Within PBEsol, a (0001) slab of hexagonal HfTi3 intermetallic (P63/mmc, hexagonal) (9.3-Å-thick slab) is found to have an average DOS within approximately ±0.2 eV of the Fermi level of 1.572 states/eV per atom.

NbSe2 (R-3m) was studied in optB88-vdW, where its average DOS within approximately ±0.2 eV of the Fermi level equals 0.674 states/eV per atom and its mean magnitude of the group velocity on the Fermi surface equals 4.002 10⁵ m/s.

fcc NiH was studied in r2SCAN, where its average DOS within approximately ±0.2 eV of the Fermi level equals 0.380 states/eV per atom and its mean magnitude of the group velocity on the Fermi surface equals 4.414 10⁵ m/s.

The (100) surface of PtNiGeSi (Pmn21) (3.5 Å film) was studied in PBEsol, where its average DOS within approximately ±0.2 eV of the Fermi level equals 0.592 states/eV per atom.

A (010) slab of orthorhombic hafnium titanium silicide HfTiSi2 (Pmc21, orthorhombic) (10.2-Å-thick slab) was studied in PW91, where its average DOS within approximately ±0.2 eV of the Fermi level equals 0.678 states/eV per atom.

A (110) slab of tetragonal vanadium niobium carbide VNbC2 (P4/mmm, tetragonal) (8.7-Å-thick slab) was studied in PBE, where its average DOS within approximately ±0.2 eV of the Fermi level equals 0.563 states/eV per atom.

The (010) surface of AgAl3 (C2/m) (8.9 Å film) was studied in PW91, where its average DOS within approximately ±0.2 eV of the Fermi level equals 0.349 states/eV per atom.

Within LDA, a (001) film of Ag (about 8 Å thick, with Pd for the outermost Ag) (remark: doubtful) is found to have an average DOS within approximately ±0.2 eV of the Fermi level of 0.513 states/eV per atom.

The (111) surface of L12 TaCo3 (Pm-3m) (8.4 Å film) was studied in PBE, where its average DOS within approximately ±0.2 eV of the Fermi level equals 1.640 states/eV per atom.

A (100) slab of orthorhombic titanium molybdenum nitride TiMoN (Imma, orthorhombic) (4.1-Å-thick slab) was studied in optB88-vdW, where its average DOS within approximately ±0.2 eV of the Fermi level equals 0.958 states/eV per atom.

Within PBEsol, a (010) slab of orthorhombic hafnium platinum silicide HfPtSi2 (Pmn21, orthorhombic) (11.4-Å-thick slab) is found to have an average DOS within approximately ±0.2 eV of the Fermi level of 0.369 states/eV per atom.

An isolated sheet of monoclinic niobium tungsten sulfide NbWS4 (C2/m, monoclinic) (2-layer) was studied in r²SCAN+rVV10, where its average DOS within approximately ±0.2 eV of the Fermi level equals 0.392 states/eV per atom.